First-principles data

* L12 FePt3, -1.6% biaxial strain in the (001) plane: r2SCAN+rVV10 (remark: not the ground state) net magnetic moment μ 1.17 Bohr magnetons per atom [experiment: unstrained FePt3 (disordered, Fm-3m): saturation moment per atom 1 μB (disordered by plastic deformation, 24.9 at.% Fe)]